rhombohedral FePt<sub>3</sub>Ni<sub>3</sub> (space group R3m) by EAM (force field) => bulk modulus K 184 GPa
tetragonal Cu<sub>3</sub>Sc<sub>3</sub>SiSe<sub>8</sub> (space group P-4) by PET-MAD-S 1.6 (machine-learned potential) => bulk modulus K 49 GPa